Computed values

r2SCAN+rVV10 run on Sr2ZrTe4 [Pbam] finished: volume = 34.9 Å³/atom
r2SCAN meta-GGA run on AlCaMgSr [F-43m, No. 216] finished: volume = 30.4 Å³/atom